Computed values

Task: estimate the HSE06 result for a substitutional Ca impurity at the Al site paired with a vacancy on the Al sublattice in α-Al₂O₃ (R3̄c) (remark: Ca_Al–v_Al(+1) can rearrange into a lower defect; a lower state of Ca_Al–v_Al(+1) may be missing; Ca_Al–v_Al(0) can rearrange into a lower defect; Ca_Al–v_Al can rearrange into a lower defect).
Answer: transition level ε(+1/0) measured from the VBM 1.24 eV and transition level ε(+1/0) measured down from the CBM 6.87 eV

Task: estimate the r2SCAN+rVV10 result for the (010) surface of La4AsP3 (Cmmm) (ending in La2P2 over La2AsP).
Answer: workfunction 3.77 eV

Q: What does r2SCAN+rVV10 with HSE06 band edges give for Ag₂CdSnSe₃S (Cm)?
A: The p-type limit of EF − EV is 0.24 eV and the n-type doping limit below the CBM is -0.01 eV.

Q: What does r2SCAN with HSE06 band edges give for a Sm-on-Sc antisite in Sm₂CoScO₆ (P2₁/c) (in the growth environment that most promotes this defect) (remark: further charges may be stable)?
A: The formation energy with the Fermi level at midgap is 1.86 eV.